Computed values

compound & case & functional & remark & net number of Rh atoms deposited per unit area per cycle at 200 °C [atoms/nm²] & net number of Rh atoms deposited per unit area per cycle at 300 °C [atoms/nm²] & net number of Rh atoms deposited per unit area per cycle at 400 °C [atoms/nm²] \\
\hline
thermal-mode ALD Rh on Rh(211) (precursor: Rh(2,4-pentanedionate)(CO)2, co-reactant: B2H6) & doses: 10 Pa for 2 s then 100 Pa for 10 s, with 5 s purges, acac: acetylacetonate & a mean-field microkinetic model on rev-vdW-DF2 (worse than guessing on published processes) & this model missed its lab check; every site acts as a step edge in the model; the precursor already loosens a ligand as it lands; the model has no sink for the precursor's carbon, so any that stays limits growth; saturation is unsure, as dense layers rebuild the surface; no growth of Rh, with solid B favoured; that may be false, as this functional puts deposition too far uphill & 0.00 & 0.00 & 0.00 \\